Formula & Symmetry & System & Functional & ¹³C Fermi contact term a [MHz] & ¹³C anisotropic hyperfine parameter b (A∥ = a + 2b) [MHz] & Spin-up minus spin-down electron count in the atom's Voronoi cell [electrons] \\
\hline
3C-SiC & - & Ni on the Si site, 3C polytype, charge -1, spin 3/2, about Td symmetry, nucleus: C with 3 Si at 1.85 Å and 1 Ni at 1.98 Å, 1.98 Å from the atom with the most spin, mean of 4 alike & DD-PBE0 on HSE06 geometries & 14.9 & 6.09 & 0.221 \\
C & Fd$\bar{3}$m & substitutional Pd, charge -2, spin 1, about C3v symmetry, nucleus: C with 4 C at 1.52 to 1.55 Å, 3.93 Å from the atom with the most spin, mean of 6 alike & DD-PBE0 on HSE06 geometries & 20.4 & 1.52 & 0.027 \\